Formula & Case & Method & Remark & E$_{form}$ (ref. H$_{2}$O(g), CH$_{4}$(g), H$_{2}$(g)) [eV] \\
\hline
HCOO(ads) on Ru(0001) with an initial EtCp coverage of 1.9 per nm² & 1.59 nm² of surface per periodic cell & RPBE//rev-vdW-DF2 & the same calculation in rev-vdW-DF2 missed its lab check on clean surfaces & 1.70 \\